We ran r2SCAN on an unrelaxed geometry taken from a crystal on gaseous Mn(C10H27Si3)(C9H21Si2) (C10H27Si3 has SMILES C[Si](C)(C)[C-]([Si](C)(C)C)[Si](C)(C)C, C9H21Si2 has SMILES C[Si](C)(C)C=C[CH-][Si](C)(C)C) (from the crystal with space group P-1, Z = 2 per primitive cell) and found that its energy of the S = 3/2 state relative to the S = 5/2 state is 113 kJ mol⁻¹ and its energy of the S = 1/2 state relative to the S = 5/2 state is 206 kJ mol⁻¹.